Simulation summary

Formula & Space group & Method & D(E) averaged from about 0.4 eV below to about 0.4 eV above E$_F$ [states/eV per atom] & Spin polarization around the Fermi energy [%] & Largest atomic spin magnetic moment [μ_B] & ΔE$_{mix}$ vs. Fmmm Pd$_5$Ag$_3$ and Fmmm Ni$_5$Ag$_3$ [meV/atom] \\
\hline
monoclinic Ni$_3$Pd$_2$Ag$_3$ & C2 & PBEsol & 1.329 & -44.23 & 0.508 & 21.21 \\